Mg3NiPd2Ga3 [P-62m, no. 189]; r2SCAN; EFG tensor eigenvalue Vzz for Ga: -4.38 ×10²¹ V/m²; η of the EFG at Ga: 0.43; Ga NQCC (absolute value): 18.1 MHz; highest zero-field quadrupole resonance frequency of the Ga nuclei: 9.33 MHz
Li2MnRuO6 [C2, no. 5]; r2SCAN+U; conduction-band effective mass: 4.10 mₑ
LaWO4F [C2/m]; r2SCAN; elastic stiffness C46: -0.2 GPa
LiTl2PS4 [Fddd, no. 70]; r2SCAN+rVV10; ΔHf: -0.6 eV atom⁻¹